an O vacancy with added 2 H near the interface of orthorhombic Hf0.5Zr0.5O2(100) on amorphous SiO2, 1.9 Å into the amorphous SiO2 from interface 1 by r²SCAN (remark: one site in one model; the defect moves or rebonds away from this site; a nearby site is lower; a lower state of another sort isn't counted; the passivant doesn't stay bonded at the defect; not checked against measurements) → binding energy (positive if bound) relative to 2 separate atoms of interstitial H 2.8 Å into the amorphous SiO2 (Fermi level at the VBM of orthorhombic Hf0.5Zr0.5O2) 0.44 eV